DFT results

harmonic transition-state theory on r²SCAN+rVV10//rev-vdW-DF2 gives CHCHCCHC(ads) → CHCHCCH(ads) + C(ads) on Rh(100) (remark: the same calculation in rev-vdW-DF2 missed its lab check on barriers) a log10 of the forward rate constant in s⁻¹ at 200 °C of 3.2, a log10 of the forward rate constant in s⁻¹ at 300 °C of 4.9, a log10 of the forward rate constant in s⁻¹ at 400 °C of 6.2 and a log10 of the reverse reaction rate per site in s⁻¹ at unit coverages and 300 °C of -4.5.